Simulation summary

Crystal & Space group & System & Functional & Result \\
\hline
C$_4$H$_8$N$_2$S$_2$ & C2/c & pressurized to 6 GPa & HSE06+D3 & longest center-to-vertex distance in the S coordination polyhedron 1.825 Å; volumetric change -21.40 % \\
Sn$_3$SiS$_4$Se$_4$ & P2/m & biaxially strained by -0.75% in the (100) plane & HSE06+D3 & longest center-to-vertex distance in the S coordination polyhedron 2.559 Å; out-of-plane strain ε$_⊥$ for the (100) orientation 0.507 % \\
SnS & P21/m & -1.5% biaxial strain in the (010) plane & hybrid DFT (HSE06) & longest center-to-vertex distance in the S coordination polyhedron 3.261 Å; out-of-plane strain ε$_⊥$ for the (010) orientation 0.708 % \\
CuBaSO & Pmmm & under uniaxial strain of -0.75% in the [001] direction & DFT (r2SCAN) & longest center-to-vertex distance in the S coordination polyhedron 2.187 Å \\
BaSrHfS4 & Cmmm & - & hybrid DFT (HSE06) & longest center-to-vertex distance in the S coordination polyhedron 2.568 Å \\
SbAs$_5$S$_3$Se$_6$ & Cm & under uniaxial strain of +1.5% in the [100] direction & r2SCAN+D3(BJ) & longest center-to-vertex distance in the S coordination polyhedron 3.071 Å; mean transverse strain ε$_{trans}$ 0.051 % \\
ZrTi$_3$S$_3$Se$_5$ & Cm & pressurized to 2 GPa & r2SCAN+D3(BJ) & longest center-to-vertex distance in the S coordination polyhedron 2.507 Å; volumetric change -4.809 % \\
orthorhombic CdCu$_2$GeS$_4$ & - & under uniaxial strain of -0.8% in the [001] direction & hybrid DFT (HSE06) & longest center-to-vertex distance in the S coordination polyhedron 2.560 Å; mean transverse strain ε$_{trans}$ 0.249 % \\